DFT results

HSE06 gives the Ir3Ge(101) surface (I4/mcm, #140) (thickness t = 6.6 Å) (remark: doubtful: it includes the strain energy of another functional's geometry) an E_surf of 2.22 J/m2. r2SCAN gives the Hf2Si(10-10) surface (P-62m, #189) (thickness t = 6.3 Å) an E_surf of 2.35 J/m2. PBEsol gives the OsAl(110) surface (Pm-3m, #221) (thickness t = 10.6 Å) an E_surf of 2.72 J/m2. SevenNet-0 (machine-learned potential) predicts that the La2SbSe(11-20) surface (R-3m, #166) (thickness t = 11.1 Å) has an E_surf of 0.75 J/m2. HISS predicts that the (11-20) surface of Cd2Hg3S2Te3 (R3m) (4.4 Å film) (remark: doubtful: it includes the strain energy of another functional's geometry) has an E_surf of 0.13 J/m2. PET-OMat-S (machine-learned potential) predicts that the Nb2VW(110) surface (Fm-3m, #225) (thickness t = 4.5 Å) has an E_surf of 2.28 J/m2. HSE06 gives the Sr2Fe2OSe2F2(100) surface (I4/mmm, #139) (thickness t = 8.0 Å) (remark: doubtful: it includes the strain energy of another functional's geometry) an E_surf of 0.96 J/m2. MACE-MPA-0 (machine-learned potential) predicts that the V2FeNiSn2(110) surface (I-42d, #122) (thickness t = 6.1 Å) has an E_surf of 1.42 J/m2. PET-OMat-S (machine-learned potential) gives the (100) surface of Cs2TeCl4Br2 (I4/mmm) (11.3 Å film) an E_surf of 0.05 J/m2. PBEsol gives the (010) surface of RuPdO4 (Cmmm) (9.5 Å film) an E_surf of 0.98 J/m2. r2SCAN gives the MoPt2Cu(110) surface (P4/mmm, #123) (thickness t = 7.8 Å) an E_surf of 2.45 J/m2. PET-OMat-S (machine-learned potential) predicts that the FeCo3Ni8(10-10) surface (P-31m, #162) (thickness t = 7.4 Å) has an E_surf of 2.50 J/m2. vdW-DF3-opt1 predicts that the K2Pt(111) surface (Fm-3m, #225) (thickness t = 8.6 Å) (remark: doubtful: it includes the strain energy of another functional's geometry) has an E_surf of 0.24 J/m2. LDA predicts that the BaScAuS3(010) surface (P21/m, #11) (thickness t = 9.8 Å) (remark: doubtful: it includes the strain energy of another functional's geometry) has an E_surf of 0.75 J/m2. PET-MAD-S 1.6+D3(BJ) (machine-learned potential) gives the Cs2CuAuCl2Br4(100) surface (I4/mmm, #139) (thickness t = 14.9 Å) an E_surf of 0.26 J/m2. HSE06 predicts that the ScNiAlN(100) surface (P4/nmm, #129) (thickness t = 6.6 Å) (remark: doubtful: it includes the strain energy of another functional's geometry) has an E_surf of 1.58 J/m2. PBEsol gives the Ti3WRu4(11-20) surface (R-3m, #166) (thickness t = 6.5 Å) an E_surf of 2.59 J/m2. LDA predicts that the TaWGe2Si2(110) surface (P4/mmm, #123) (thickness t = 11.6 Å) (remark: doubtful: it includes the strain energy of another functional's geometry) has an E_surf of 2.27 J/m2. MS0 gives the BaCu4P2(110) surface (C2/m, #12) (thickness t = 3.8 Å) (remark: doubtful: it includes the strain energy of another functional's geometry) an E_surf of 0.87 J/m2. LDA gives the ScMo2Al4(101) surface (I4/mmm, #139) (thickness t = 4.1 Å) (remark: doubtful: it includes the strain energy of another functional's geometry) an E_surf of 1.87 J/m2. r2SCAN+SOC predicts that the Rb2LiCrI6(10-10) surface (P-3m1, #164) (thickness t = 6.8 Å) (remark: doubtful: it includes the strain energy of another functional's geometry) has an E_surf of 0.08 J/m2. PBEsol gives the NiAg2Zn5(100) surface (I4/mmm, #139) (thickness t = 10.0 Å) an E_surf of 1.24 J/m2. PET-OMAD-S (machine-learned potential) gives the (100) surface of Y4Sc3 (I4/mmm) (8.5 Å film) an E_surf of 1.05 J/m2. HISS gives the Ba2Pt2Al(11-20) surface (R-3m, #166) (thickness t = 4.4 Å) (remark: doubtful: it includes the strain energy of another functional's geometry) an E_surf of 0.62 J/m2.